DFT results

Co1 Li2 S2 in I2₁2₁2₁ by PBEsol → calculated least direct gap 0.43 eV
BiIrTe in P213 by HSE06 → calculated least direct gap 1.25 eV